First-principles data

As measured, WSe2 (P63/mmc) has a = 3.286 Å (2H). At the vdW-DF3-opt2 level, 2H-WSe2 shows a unit-cell parameter a of 3.296 Å and a cell parameter along the c axis of 13.033 Å.
At the r2SCANh level, HoAu2 (I4/mmm) shows a ΔHf of -0.96 eV/atom.